crystal; case; theory; remark; result
Sc-doped InAs (F-43m, 2.8×10²⁰ cm⁻³, 1.56% of In sites substituted); neutral dopant repeated periodically, cell clamped at the dopant-free r2SCAN+rVV10 lattice, SO coupling ignored; TASK on r²SCAN geometries; not checked against measurements; "band centre of the second-lowest Sc d impurity band in the conduction band above the VBM 2.73 eV; lower edge of the second-lowest Sc d resonance in the conduction band relative to the valence band maximum 2.64 eV; second-lowest Sc d CB-level top, E − E_VBM 2.92 eV; filling of the second-lowest Sc d level in the conduction band 0.0 %; on-site Sc contribution to the second-lowest Sc d state in the conduction band 40 %"
hydroxylated monoclinic HfO2(001), with 7.6 bridging OH per nm²; "reaction O-H* + O-Zr(NMe2)3* → (O)2Zr(NMe2)2* + HNMe2 (later ligand exchange; following O-H* + Zr(NMe2)4 → O-Zr(NMe2)3* + HNMe2; the grafted Zr is bonded to two O and one OH of the surface), 1.06 nm² cell"; rev-vdW-DF2//r²SCAN+rVV10; not checked against measurements; "reaction energy ΔE with the products at infinite separation 0.40 eV; E_adsorbed products − E_reactants, before desorption -0.73 eV; energy cost of releasing the product molecule from the surface into the gas phase 1.13 eV"
a shorted capacitor of wurtzite Al0.67Sc0.33N (0001) between Ti-ended TiN(111) electrodes; 8 cation planes thick, ordered alloy with zigzag chains of the rarer cation, rock-salt TiN strained to fit the film, single domain, with Ga in place of all the outermost cations at its top interface; RPBE on r²SCAN+rVV10 geometries; "not checked against measurements; the electrode is strained by up to 5.6%; an interface reacted"; energy asymmetry between the polar states, E(P_up) − E(P_down) -1.22 J/m²
CHCHCCH(O)CH2CH2CC* + O* → CHCHCCH(O)CH2CHCC* + OH* step on the (100) surface of Rh; -; rev-vdW-DF2; this method missed its lab check; activation energy E_a (reference: reactants adsorbed separately) 1.21 eV
Ca interstitial in a-La2O3; E_F = E_CBM − E_g/2; r²SCAN; "not checked against measurements; a learned potential made the glass"; thermodynamically stable charge state 2 e
single aluminum atom on the (100) face of nickel; -; RPBE; -; "shortest distance to an Ni atom at the most stable adsorption site 2.39 angstrom; vertical distance above the outermost atom of the clean surface, at the minimum-energy site 1.59 angstrom; q_Bader at the most stable adsorption site 1.07 e; adatom spin moment magnitude (Hirshfeld) at the preferred adsorption site 0.03 Bohr magnetons"
indium gallium oxide (amorphous, 2 In per 1 Ga); O atom (neighbours In at 2.10 Å (which has 6 O), In at 2.19 Å (6 O), In at 2.34 Å (6 O), In at 2.38 Å (6 O)), pristine, quenched model 7, 1 eV broadening, energies calibrated against the measured ZnO peak; r²SCAN with half a core hole; "such values missed their lab check; a learned potential made the glass"; "O K-edge onset energy (σ = 0.25 Mb) 531.24 eV; centre of gravity of the oxygen K-edge X-ray absorption spectrum over 528–548 eV 537.85 eV; X-ray absorption peak energy E_p (O K edge, 1st of 4 peaks) 533.8 eV; E_peak (O K-edge XAS, 2nd of 4 peaks) 536.7 eV; energy of the 3rd of 4 peaks in the O K-edge XAS spectrum 539.6 eV; photon energy of the 4th of 4 absorption maxima at the oxygen K edge 545.3 eV"
Br/Si(111) at a coverage of one Br on every top-layer Si atom; etch step (*Si)3SiBr + HF(g) → (*Si)2SiBrF + *SiH (HF breaking the Si-Si back bond), A_cell = 1.15 nm²; RPBE//r²SCAN+rVV10; "not checked against measurements; other bonds change too; the product probably lies well above its usual form"; E_rxn (product minus isolated reactants) 1.39 eV
a-In–Ga–Zn–O with cation ratio In:Ga:Zn = 3:1:2; "Ga atom (bonded to 4 O; to 5 O without the defect; 2.28 Å from the defect) at an O vacancy holding two H (charge 0; as two H on metals; the missing O was bonded to 2 In, 1 Ga and 1 Zn; nearest metals In at 2.0 Å, In at 2.2 Å, Ga at 2.3 Å, Zn at 2.8 Å and Ga at 3.3 Å)"; LAK on r²SCAN geometries; "such values missed their lab check; a learned potential made the glass; includes a lasting rearrangement of the glass"; C_Q(⁷¹Ga) 12.9 MHz
gallium zinc oxide (amorphous, 1 Ga per 1 Zn); "Zn atom (with a share of the trapped electrons; neighbours O at 1.95, 2.09 and 2.14 Å; H at 2.18 Å; nearest metal Ga at 2.47 Å; 2.08 Å from the defect) at an O vacancy holding one H (charge -1; as H on metal; the missing O was bonded to 2 Ga and 1 Zn; nearest metals Ga at 1.9 Å, Zn at 2.1 Å, Ga at 2.6 Å, Zn at 3.0 Å and Zn at 3.1 Å)"; r²SCAN; "not checked against measurements; a learned potential made the glass; metals trap two of the electrons; without the cell's charged background, about 0.2 eV higher per unit of positive charge; with the core hole its sign may differ"; "initial-state zinc 1s core-electron binding energy minus its mean value in the film without defects 0.62 eV; Zn 1s binding energy shift in the initial-state approximation, relative to the same atom without the defect 0.44 eV"
the reaction Mo((CH3)3CN)2(N(CH3)2)2* → Mo((CH3)3CN)2(N(CH3)2)* + N(CH3)2* on Mo(110) precovered with 4.6 CO per nm²; 1.75 nm² cell; harmonic transition-state theory on optB88-vdW//rev-vdW-DF2; "the same calculation in rev-vdW-DF2 missed its lab check on clean surfaces' barriers; may be too fast, as any rise to the separated fragments isn't counted"; "200 °C forward rate constant, log10(k/s⁻¹) 6.1; 300 °C forward rate constant, log10(k/s⁻¹) 7.3; 400 °C forward rate constant, log10(k/s⁻¹) 8.2"
theta-Al2O3; Hf-Si pair (Hf_Al–Si_Al), charge -1, spin 1/2, on the Al site with 4 O at a mean 1.77 Å and the Al site with 6 O at a mean 1.93 Å, about Cs symmetry, nucleus: O with 3 Al at 1.78 to 1.82 Å, 3.31 Å from the atom with the most spin; DD-PBE0 on HSE06 geometries; -; "Fermi contact hyperfine coupling a_iso of ¹⁷O -107 MHz; axial component of the ¹⁷O hyperfine tensor, (A∥ − A_iso)/2 -10.7 MHz; quadrupolar coupling constant χ of oxygen-17 3.46 MHz; ∫(ρ↑ − ρ↓) dV over the atom's Voronoi cell 0.083 electrons"
interstitial O atom close to the interface between SiO2 and Si(001) (model no. 3); z = 2.4 Å into a-SiO2 (z = 0 at interface 1), nearest bonded atoms 2 Si at q = 0 and 2 Si at q = -2; HSE; "one site in one model; the defect moves or rebonds away from this site; its depth differs with its charge; this method missed its lab check"; U_eff (q = -1) 0.56 eV
thermal ALD of Ir on Ir(211) from Ir(CH2CHCH2)(CO)3, then O2; doses: 10 Pa for 2 s then 100 Pa for 10 s, with 5 s purges; a mean-field microkinetic model on rev-vdW-DF2 (worse than guessing on published processes); "this model missed its lab check; every site acts as a step edge in the model; the precursor already loosens a ligand as it lands; the model has no sink for the precursor's carbon, so any that stays limits growth; crowding rests on a rough rule; by-products leave only because the model's crowding weakens their binding; self-limited growth, with solid C favoured; growth that counts as self-limited may still rise with the dose"; net Ir GPC at 200 °C 1.4 atoms/nm²
bare α-quartz SiO2(0001), closed by siloxane bridges; "etch step (*O)3SiF + HF(g) + NH3(g) → (*O)2SiF2 + *OH + NH3(g) (HF breaking the Si-O back bond, with NH3 as the proton's relay; once the site has reacted with 1 HF), 1.44 nm² cell"; transition-state theory on r²SCAN+rVV10; "this method missed its lab check on barriers; the products lie above the transition state"; "common logarithm of the rate coefficient in s⁻¹ for crossing the barrier from the adsorbed state at 25 °C 8.3; common logarithm of the rate coefficient in s⁻¹ for crossing the barrier from the adsorbed state at 250 °C 9.5; common logarithm of the rate coefficient in s⁻¹ for crossing the barrier from the adsorbed state at 600 °C 10.1"
intermediate in the aqueous cleavage of the Si-O bond of Si(CH3)2(OH)-OSiH3 (a cluster model of a low-k organosilicate) by HF with H3PO4; "3 further explicit waters, etchant at 1 mol/L, its parts already together, associative path; at this point: adduct"; ωB97M-V/SMD//B3LYP-D4; -; "Wiberg bond index (WBI) for the Si-O bond to the departing group 0.67; IAO net charge q(Si) of the central atom 1.71 e; q_IAO(leaving O) -0.99 e; Si–F Wiberg index for the newly created bond 0.50"
a-In–Ga–Zn–O with cation ratio In:Ga:Zn = 2:3:1; O atom (bonded to 1 In, 1 Ga and 1 Zn at 1.83 to 2.09 Å), quenched, defect-free, sample ID 3; LAK on r²SCAN geometries; "such values missed their lab check; a learned potential made the glass"; ¹⁷O QCC (C_Q) 3.97 MHz
amorphous In-Ga oxide (In:Ga = 3:1); "O atom (of a hydroxyl; neighbours In at 2.23 Å (which has 6 O), In at 2.24 Å (5 O), In at 2.35 Å (6 O); H at 1.027 Å; 1.03 Å from the defect) at interstitial H (charge -1; as a hydroxyl; nearest metals In at 2.3 Å, In at 2.4 Å, In at 2.7 Å, In at 2.9 Å and In at 2.9 Å)"; HSE06 on r²SCAN geometries; "such values missed their lab check; a learned potential made the glass; metals trap two of the electrons, and in HSE06 such forms are almost never as stable as charge +1"; "¹⁷O QCC (C_Q) -3.02 MHz; EFG asymmetry parameter η 0.39"
product complex of the gas-phase protolysis YCp3 + HCOOH → Y(HCOO)Cp2 + CpH; S = 0; ωB97X-D3(BJ); -; "ΔS with respect to the free reactants at 298 K and 1 bar -142.6 J/(mol K); sum of Hirshfeld charges on the atoms of the first reactant 0.27 e"
Ta(110) with 0.8 Cl/nm² on the terrace; etch step *TaCl2 + *Cl → TaCl3(g) (the Ta is an adatom, and takes Cl from the terrace), 1.23 nm² slab cell; r²SCAN+rVV10; -; ZPE(separated products) − ZPE(reactants) -0.04 eV
dissociation of adsorbed SiHCl3 into adsorbed SiCl3 and H on Ni/Si-terminated NiSi(111) with 6.9 preadsorbed Cl atoms per nm²; slab cell with a surface area of 1.16 nm²; r²SCAN+rVV10//rev-vdW-DF2; "the same calculation in rev-vdW-DF2 missed its lab check on clean surfaces' barriers; the barrier may be too high, as the path starts above the reactants' lowest state; the layer rearranges into a higher form than its reference, and a lower one may exist"; "activation energy (E_a) relative to the adsorbed reactant state 1.11 eV; apparent activation barrier, referenced to the gas-phase reactant 0.71 eV"
a Si dangling bond (backed by two C and one N) with added OH near the interface of nitrided SiO2 on 4H-SiC(11-20); 0.7 Å into the 4H-SiC from interface 2; HISS; "one site in one model; shallow levels aren't counted; a lower structure may be missing; its depth differs with its charge"; charge state stable throughout the bandgap of 4H-SiC 0.00 e
reaction SiHBr3* → SiHBr2* + Br* on Si-terminated ZrSi2(021) (axes c < a < b); -; RPBE//rev-vdW-DF2; not checked against measurements; reaction energy at infinite separation of the adsorbed species -1.39 eV
MoO2Cl* dissociation into MoO2* and Cl* on Si-terminated Mo3Si(110) with 8.9 preadsorbed O atoms per nm²; slab cell with a surface area of 1.35 nm²; optB88-vdW//rev-vdW-DF2; "the same calculation in rev-vdW-DF2 missed its lab check on clean surfaces' barriers; the surface itself rearranges; the layer rearranges into a higher form than its reference, and a lower one may exist; the layer has a lower arrangement that the search missed"; activation energy (E_a) relative to the adsorbed reactant state 0.98 eV
cleavage of AlClI2* into AlClI* and I* on Al/Cu-terminated η2-CuAl(001) (setting with b shortest and a longest); -; harmonic transition-state theory on optB88-vdW//rev-vdW-DF2; the same calculation in rev-vdW-DF2 missed its lab check on barriers; "200 °C forward rate constant, log10(k/s⁻¹) 9.0; 300 °C forward rate constant, log10(k/s⁻¹) 9.6; 400 °C forward rate constant, log10(k/s⁻¹) 10.1; log10 k_b (s⁻¹ per site, unit coverages) at 300 °C 9.6; log10 of the reactive uptake coefficient per gas-surface collision at T = 300 °C 0.0"
reaction 3 [AlCl3]2(g) + 1/2 [ScBr3]2(g) + 6 H2(g) → Al3Sc(s) + 3 AlBrCl2(g) + 12 HCl(g); -; CCSD(T) with measured sublimation enthalpies and rev-vdW-DF2's formation energy of the solid; -; reaction enthalpy at 298 K 16.89 eV
thermal ALD of CuAl2 on Al/Cu-terminated θ-CuAl2(101) from Cu(P(CH3)3)Cp, then Al(N(CH3)2)3, then H2; doses: 10 Pa for 2 s then 100 Pa for 10 s then 100 Pa for 10 s, with 5 s purges; a mean-field microkinetic model on r²SCAN+rVV10//rev-vdW-DF2 (worse than guessing on published processes); "this model missed its lab check; the precursor already loosens a ligand as it lands; the model has no sink for the precursor's carbon, so any that stays limits growth; saturation is unsure, as dense layers rebuild the surface; no growth of CuAl2; that may be false, as this functional puts deposition too far uphill"; "net Al GPC at 100 °C 0.00 atoms/nm²; net Cu GPC at 100 °C 0.021 atoms/nm²"
the first transition state in the aqueous cleavage of the Si-N bond of SiF3-N(SiH3)2 (a cluster model of silicon nitride) by water; "6 further explicit waters, in pure water, associative path; at this point: Si-O forms"; ωB97M-V/SMD//B3LYP-D4; the vibrations don't confirm a saddle; "Wiberg bond index (WBI) for the Si-N bond to the departing group 0.82; IAO net charge q(Si) of the central atom 2.03 e; q_IAO(leaving N) -1.35 e; WBI of the forming Si–O bond 0.12"
Al2O3/4H-SiC(0001) interface; "O atom (bonded to 1 C at 1.49 Å and 2 Al at 1.75 to 2.17 Å; 2.1 Å from the defect's centre; 0.6 Å into the amorphous Al2O3 from the interface at the C face (000-1) of 4H-SiC) at an O vacancy (charge +2; 1.8 Å into the amorphous Al2O3 from the interface at the C face (000-1) of 4H-SiC) in a stack"; r²SCAN ΔSCF on HSE06 geometries; "atoms' shifts narrowly missed their lab check; one small model of the interface; includes a wider rearrangement of the stack; atoms move off their sites"; O 1s binding energy shift relative to the average inside the defect-free amorphous Al2O3 0.88 eV
the aqueous oxidation of the Si-P bond of Si(OH)3-PH2 (a cluster model of phosphorus-doped silicon) by peracetic acid; 3 further explicit waters, etchant at 1 mol/L, multistep oxidation; ωB97M-V/SMD//B3LYP-D4; "this method missed its lab check; B3LYP-D4 and ωB97M-V disagree, so the saddle may be misplaced"; "ΔG‡ at 25 °C (maximum rise in G from the reactants or any prior minimum) 88.3 kJ/mol; log10 of the reaction rate per bond in 1/s from the Eyring equation at 25 °C with 1 M etchant -2.7; log10 k_Eyring (second order, per bond, k in L mol⁻¹ s⁻¹, dilute limit, 25 °C) -2.7"
c-BN; C-Mg pair (C_N–Mg_B), charge +1, spin 1/2, about C1 symmetry, nucleus: B with 4 N at 1.53 to 1.56 Å, 1.53 Å from the atom with the most spin, mean of 2 alike; r²SCAN on HSE06 geometries; probably depends on the cell's size; "C_Q(¹¹B) -0.33 MHz; ∫(ρ↑ − ρ↓) dV over the atom's Voronoi cell -0.003 electrons"
beta-Si3N4; C-Hf pair (C_Si–Hf_Si), ground-state configuration in each charge state; DD-r²SCAN; "the supercell may bias an open shell's anisotropy; not checked against measurements"; "lowest diagonal component of the elastic dipole tensor in its principal axes, for charge state -1 and a Fermi level at the valence band edge (positive if it swells the crystal) -1.2 eV; second-largest principal value of the elastic dipole tensor P_ij at q = -1 with the Fermi level at the valence band edge (positive sign for expansion) 1.6 eV; largest eigenvalue of the defect force-dipole tensor at charge -1, with the Fermi level at the valence band edge (positive when the defect expands the lattice) 30.1 eV"